Calculated properties

PBEsol run on Ta2Nb4Mo5W (#139) finished: average volume per atom = 16.3 Å^3/atom
SOGGA run on MgZrZn2 (P4/mmm) finished: average volume per atom = 17.2 Å^3/atom
SOGGA run on MgSnTe2 (#166), under 2 GPa finished: average volume per atom = 27.1 Å^3/atom
r2SCAN run on Ni4GaAl3 (#123) finished: average volume per atom = 11.8 Å^3/atom
PET-OMat-S (machine-learned potential) run on Hf2Mn3Ga (#166), +0.5% biaxial strain parallel to (0001) finished: average volume per atom = 14.7 Å^3/atom
PBEsol run on CdZn2Te3 (P3m1) finished: average volume per atom = 29.9 Å^3/atom
PBEsol+D3 run on GaAl2Sb3 (I-4m2) finished: average volume per atom = 28.9 Å^3/atom
r2SCAN run on CdZn3Se3Te (#156), uniaxially strained by +1.5% along [11-20] finished: average volume per atom = 25.7 Å^3/atom
HSE06 run on V2WMo (#225), under 1.5 GPa finished: average volume per atom = 14.1 Å^3/atom
WC run on LiZrIrGe (#216) finished: average volume per atom = 15.1 Å^3/atom
rMS-RPBEl run on ZrAuZn4 (#191) finished: average volume per atom = 16.1 Å^3/atom
HSE06 run on Sc2SiGe (#6) finished: average volume per atom = 18.5 Å^3/atom